Computed values

Within r2SCAN+rVV10, CoCp(CO)2 adsorbed on amorphous Al2O3 with 7.2 F per nm² (associative (non-dissociative) adsorption at 0.90 nm⁻²) (remark: one small patch, and a learned potential made the glass; the surface is metastable, as it has a lower form; a bond of the surface opens) is found to have a shortest bond from adsorbate O to surface Al of 1.99 Å, a largest change in Co-C bond length on adsorption of -0.042 Å, a largest change in C-C bond length on adsorption of -0.037 Å and a largest change in C-O bond length on adsorption of 0.032 Å.